Calculated properties

Compound & Symmetry & System & Theory & Result \\
\hline
wurtz-stannite AgCd$_{2}$GaSe$_{4}$ & Pmn2$_{1}$, no. 31 & T/K = 300 & r2SCAN+rVV10 & cubic force at classical thermal amplitudes (% of harmonic) 23; percentage contribution of four-phonon processes to the scattering of heat-carrying phonons 29; coherence contribution to lattice thermal conductivity in percent 10 \\
LaYCu$_{2}$O$_{2}$Se$_{2}$ & P4mm, no. 99 & holes in the valence band & HSE06 with spin–orbit coupling & S (600 K, doping 1e+18 cm⁻³) 621 μV/K; S (600 K, doping 1e+19 cm⁻³) 425 μV/K; S (600 K, doping 1e+20 cm⁻³) 243 μV/K; S (600 K, doping 1e+21 cm⁻³) 102 μV/K \\
CoPt$_{3}$O$_{6}$ & Cmmm, no. 65 & T/K = 600 & r2SCAN+U & phonon frequency at 50% of cumulative κ$_{lat}$ (grain size 100 nm) 105 1/cm; phonon frequency at 90% of cumulative κ$_{lat}$ (grain size 100 nm) 347 1/cm \\
GeSb$_{4}$Te$_{6}$S & P$\bar{3}$m1, no. 164 & - & r2SCAN+rVV10 & rms vibrational amplitude of sulfur in the c direction at 298 K 0.128 Å; square root of the mean-square displacement (MSD) of S along an axis normal to c at 298 K 0.147 Å \\
Mg$_{3}$Al$_{14}$O$_{24}$ & Cm, no. 8 & - & r²SCAN & per-axis rms displacement of Mg atoms from equilibrium at 0 K 0.047 Å; per-axis rms displacement of Al atoms from equilibrium at 0 K 0.042 Å; per-axis rms displacement of O atoms from equilibrium at 0 K 0.049 Å \\
Sr$_{2}$SnO$_{2}$Se$_{2}$ & C2/m, no. 12 & holes in the valence band & r2SCAN with spin–orbit coupling & S (300 K, doping 1e+18 cm⁻³) 624 μV/K; S (300 K, doping 1e+19 cm⁻³) 425 μV/K; S (300 K, doping 1e+20 cm⁻³) 230 μV/K; S (300 K, doping 1e+21 cm⁻³) 74 μV/K \\
ScGa$_{7}$N$_{8}$ & Cm, no. 8 & T/K = 600 & r²SCAN & κ$_{L}$ along a 36 W/mK; b-direction phonon thermal conductivity k$_{ph}$ 39 W/mK; LTC along the c-axis 38 W/mK \\
NiGaV$_{3}$Se$_{8}$ & R3m, no. 160 & - & r²SCAN & average volume per atom 21 Å3/atom \\